Calculated properties

Crystal; Symmetry; System; Theory; Remark; Result; measured
Hf2SrBaO6; Imm2, #44; -; PBE; doubtful; "mean distance to the closest neighbouring atom 2.204 Å; unit-cell edge length a 5.881 Å; unit cell dimension b 8.283 Å; cell parameter along the c axis 5.887 Å; average Hf-site bond length (6 nearest neighbors) 2.094 Å"; -
SiBr4; P-43m, #215; -; HSE06@PBE; -; calculated minimum direct band gap 4.824 eV; -
MnDy4Se7; Cm, #8; -; PBE; -; formation energy from the elements -1.88 eV atom⁻¹; -
MgSr2BaGe2O8; P-3m1, #164; under biaxial strain of -1.5% in the (0001) plane; PBE; -; "E(ε) − E(0) 4.011 meV/atom; average of the two in-plane principal stresses (tension taken as positive) -3.064 GPa"; -
cubic ZrBaO3; Pm-3m, #221; uniaxial strain ε = +1% along [111]; PBE; -; "unit-cell edge length a 4.243 Å; mass density 6.013 g cm⁻³; mean distance to the closest neighbouring atom 2.295 Å; smallest first-neighbour distance of barium 2.988 Å; distance from barium to the furthest atom in its first coordination sphere 3.013 Å; average transverse strain -0.258 %"; unstrained ZrBaO3 (cubic, Pm-3m): a = 4.185 Å, density = 6.26 g/cm³ (theoretical density)
SiSe2; Ibam, #72; in the unit cell of SiS2; PBE+D3(BJ); -; total (electronic + ionic) dielectric constant 8.2; -
AlGa2InO6; R3, #146; under biaxial strain of -1% in the (0001) plane; MACE-MPA-0 (machine-learned potential); -; "E(ε) − E(0) 2.643 meV/atom; average of the two in-plane principal stresses (tension taken as positive) -4.191 GPa"; -
TiGeSiO6; P2, #3; -; r2SCAN; -; formation energy from the elements -2.66 eV atom⁻¹; -